HSE06 run on ordered Mg0.75Zn0.125Hg0.125Se0.75Te0.25 (Cm) finished: conduction-band effective mass = 0.18 m_0
PBEsol run on CrCs3F6 (Fm-3m) (remark: doubtful) finished: conduction-band effective mass = 1.74 m_0
vdW-DF3-opt1 run on Zr3Y4O12 (R-3) finished: conduction-band effective mass = 0.95 m_0
PBEsol run on K4As3PH4 (P1) finished: conduction-band effective mass = 0.43 m_0